DFT results

model SiOCH: methylated a-SiO2, 2.8 Si-CH3 nm⁻², 1.4 OH nm⁻², reaction [C4H7O2]* + Ru(tmm)(CO)3 → [C4H7O2]Ru(tmm)(CO)2* + CO (Ru(tmm)(CO)3 = tricarbonyl(trimethylenemethane)ruthenium) at a full inhibitor layer of butanoic acid (bound by nPrCOOH + OH* → C4H7O2* + H2O; 0.7 per nm²), 1.45 nm² cell, gas at 10 Pa by transition-state theory on HSE06-D3(BJ)//r²SCAN+rVV10 (remark: not checked against measurements; an unconfirmed saddle; one patch of a glass that a learned potential made; the slab may have a lower form; with estimated vibrations) -> log10 of the net rate per site in s⁻¹ at 150 °C, ignoring competing reactions -17.6, log10 of the net rate per site in s⁻¹ at 250 °C, ignoring competing reactions -14.3, log10 of the net rate per site in s⁻¹ at 350 °C, ignoring competing reactions -12.1
clean (0001) surface of ruthenium, reaction [C2H5O]* + MoO2Cl2 → Cl* + [C2H5O]MoO2Cl at a full inhibitor layer of ethanol (bound by EtOH → C2H5O* + ½ H2; 5.7 per nm²), 1.57 nm² cell, gas at 10 Pa by transition-state theory on r²SCAN+rVV10 (remark: not checked against measurements; a higher saddle may lie on the way; a lower path may exist; from a constrained structure, not a true saddle; the adsorbed precursor is ionized, so this holds only at about one per cell; the top may be a constrained point on the way into the layer; with estimated vibrations) -> log10 of the net rate per site in s⁻¹ at 250 °C, ignoring competing reactions 1.1, log10 of the net rate per site in s⁻¹ at 400 °C, ignoring competing reactions 0.8, log10 of the net rate per site in s⁻¹ at 550 °C, ignoring competing reactions 0.6
amorphous Al2O3 with 7.2 OH per 100 Å² of surface, reaction Mo(CO)6 → Mo(CO)5* + CO at a full inhibitor layer of pivalic acid (bound by tBuCOOH + OH* → C5H9O2* + H2O; 3.6 per nm²), 1.11 nm² cell, gas at 10 Pa by transition-state theory on HSE06-D3(BJ)//r²SCAN+rVV10 (remark: not checked against measurements; from a constrained structure, not a true saddle; one patch of a glass that a learned potential made; the final products' energy is unknown; the slab has a lower form; with estimated vibrations) -> log10 of the net rate per site in s⁻¹ at 150 °C, ignoring competing reactions -70.8, log10 of the net rate per site in s⁻¹ at 250 °C, ignoring competing reactions -57.3, log10 of the net rate per site in s⁻¹ at 350 °C, ignoring competing reactions -48.2
a-Si3N4 with 4.3 NH2/nm² and 4.3 NH/nm², reaction N-H* + Hf(MeCp)2Me2 → N-Hf(MeCp)Me2* + MeCpH (Hf(MeCp)2Me2 = dimethylbis(methylcyclopentadienyl)hafnium), 2.33 nm² cell, gas at 10 Pa by transition-state theory on optB88-vdW//r²SCAN+rVV10 (remark: r2SCAN+rVV10 missed its lab check on sticking probabilities; its edge-sharing tetrahedra may be unusually reactive; one patch of a glass that a learned potential made; the slab has a lower form; with estimated vibrations) -> log10 of the net rate per site in s⁻¹ at 150 °C, ignoring competing reactions -12.7, log10 of the net rate per site in s⁻¹ at 250 °C, ignoring competing reactions -10.9, log10 of the net rate per site in s⁻¹ at 350 °C, ignoring competing reactions -9.7, log10 of the net rate per site in s⁻¹ at 450 °C, ignoring competing reactions -8.8
clean (110) surface of tungsten, reaction Hf(MeCp)2Me(OMe) → C14H19HfO* + H* (by C-H scission; Hf(MeCp)2Me(OMe) = methoxo(methyl)bis(methylcyclopentadienyl)hafnium) at a full inhibitor layer of 3-hexyne (bound by hexyne → C6H9* + ½ H2; 3.4 per nm²), 1.48 nm² cell, gas at 10 Pa by transition-state theory on optB88-vdW//r²SCAN+rVV10 (remark: not checked against measurements; a product has no bond to the surface, and might desorb; assumes that the H is carried off; with estimated vibrations) -> log10 of the net rate per site in s⁻¹ at 150 °C, ignoring competing reactions -15.6, log10 of the net rate per site in s⁻¹ at 250 °C, ignoring competing reactions -13.5, log10 of the net rate per site in s⁻¹ at 350 °C, ignoring competing reactions -12.0
amorphous HfO2 with 6.7 OH per 100 Å² of surface, reaction EtSH → SEt* + H* (by S-H scission; EtSH = ethanethiol), 1.19 nm² cell, gas at 10 Pa by transition-state theory on r²SCAN+rVV10 (remark: this method missed its lab check on sticking probabilities; one patch of a glass that a learned potential made; other bonds change too; the product can fall back, so it assumes a further step that takes 1 s; with estimated vibrations) -> log10 of the net rate per site in s⁻¹ at 150 °C, ignoring competing reactions -3.0, log10 of the net rate per site in s⁻¹ at 250 °C, ignoring competing reactions -5.0, log10 of the net rate per site in s⁻¹ at 350 °C, ignoring competing reactions -6.3, log10 of the net rate per site in s⁻¹ at 450 °C, ignoring competing reactions -7.3
clean TiN(100) surface, reaction [C2F3O2]* + MoCl5 → Cl* + [C2F3O2]MoCl4* at a full inhibitor layer of CF3COOH (bound by CF3COOH → C2O2F3* + ½ H2; 5.6 per nm²), 1.78 nm² cell, gas at 10 Pa by transition-state theory on optB88-vdW//r²SCAN+rVV10 (remark: not checked against measurements; from a constrained structure, not a true saddle; the final products' energy is unknown; with estimated vibrations) -> log10 of the net rate per site in s⁻¹ at 250 °C, ignoring competing reactions -37.6, log10 of the net rate per site in s⁻¹ at 400 °C, ignoring competing reactions -29.7, log10 of the net rate per site in s⁻¹ at 550 °C, ignoring competing reactions -24.7